Computed values

parallel bilayer of InSe with its upper layer shifted 5/12 of the cell's long diagonal from AbbA AbbA stacking, under a vertical pressure of 0.5 GPa, sites lettered from the bottom, anions in capitals, AbbA BccB is at 1/3 by r2SCAN+rVV10 (remark: not checked against measurements) => energy (enthalpy) relative to AbbA BccB stacking 13.87 meV per unit cell, interlayer spacing d (between the facing atomic planes) 3.099 angstrom, potential step ΔV (upper minus lower vacuum) -0.9 mV